Task: estimate the BLYP result for BaSrCdB<sub>2</sub>O<sub>6</sub> [Cm] (remark: doubtful).
Answer: hole mass (harmonic mean over directions) 1.496 m_e

Q: What does DFT (r2SCAN) give for Ba<sub>2</sub>SrAs<sub>2</sub> [P-3m1]?
A: The hole mass (harmonic mean over directions) is 0.422 m_e.